First-principles data

monoclinic PbNiO2 (space group C2/c) / r2SCAN+U / ΔE_f: -1.04 eV per atom
orthorhombic Y3Ni2Be2Si4 (space group Immm), spin-orbit: if heavy / linear response in r2SCAN / electron-phonon coupling parameter λ_el-ph: 0.31